{"formula": "W₃MoS₆Te₂", "sg": "Pm, #6", "xc": "r2SCAN+D3(BJ)", "average electron effective mass [m₀]": 0.64}